Computed values

V$_5$Mo$_2$Al (I4/mmm, no. 139) by r²SCAN => resistivity times mean free path along worst axis 10.5 ×10⁻¹⁶ Ω m²